First-principles data

Q: What does r2SCAN meta-GGA give for Sr2Ni2ZrS5 (C2/m)?
A: The Ni 3d electron count per atom (filled states) is 8.7, the Ni 3d-band center vs. EF (occupied states) is -2.02 eV, the Zr 4d electron count per atom (filled states) is 2.9, the S 3p electron count per atom (filled states) is 5.0 and the S 3p-band center vs. EF (occupied states) is -3.91 eV.

Q: What does r²SCAN+rVV10 give for Cs2PbBr2Cl4 (I4/mmm)?
A: The electron effective mass in the ab plane is 0.45 m0 and the electron mass parallel to the c-axis is 0.33 m0.

Task: estimate the r²SCAN+rVV10 result for C10H20O2 (P21).
Answer: elastic constant C46 -0.5 GPa

Task: estimate the r²SCAN+rVV10 shifted to the HSE06 gap result for KTaH2Cl8 (P-1).
Answer: E_onset (direct absorption, α = 1/μm) 4.15 eV, calculated absorption onset energy minus bandgap 0.09 eV, E_onset (direct absorption, α = 10/μm) 4.26 eV, α_dir(589 nm) 0.00 per μm and ideal PCE at 0.5 μm absorber thickness (direct transitions only) 0.0 %

Q: What does r2SCAN meta-GGA give for Sr2Cu4GeAs3 (P-4m2)?
A: The cell volume per atom is 18.5 Å³ per atom.

Q: What does r²SCAN+rVV10 give for SrAm2Se4 (I-42d)?
A: The total DOS at the Fermi energy calculated with SOC is 1.00 per eV per atom.

Q: What does r2SCAN meta-GGA give for ZrZnSi (Pnma)?
A: The imaginary part of the interband dielectric function at 0.5 eV is 66, the imaginary part of the interband dielectric function at 0.75 eV is 43, the imaginary part of the interband dielectric function at 1 eV is 40, the imaginary part of the interband dielectric function at 1.25 eV is 30, the imaginary part of the interband dielectric function at 1.5 eV is 25 and the imaginary part of the interband dielectric function at 2 eV is 22.

Q: What does r2SCAN meta-GGA give for CrSnSeF2 (P4/mmm)?
A: The C_abs/V of a small sphere in water (400–700 nm) is 16 μm²/μm³ and the C_abs/V of a small sphere in water (700–1350 nm) is 5.9 μm²/μm³.